Computed values

1. Ga₄Au₃IrLa₂ (space group P4̄m2): DFT (r2SCAN) net magnetic moment μ 0.00 μ_B/atom
2. Ag₃F₈ (space group P2₁/c): hybrid DFT (HSE06) calculated Eg 2.48 eV
3. PdGdAs (space group P6₃mc): DFT (r2SCAN) mass density 9.20 g/cc, energy above the convex hull of competing phases -8 meV per atom, cohesion energy 4.93 eV per atom, N(EF) 0.17 per eV per atom
4. KNiFeF6 (space group R-3m): r2SCAN+U heat of formation -2.63 eV per atom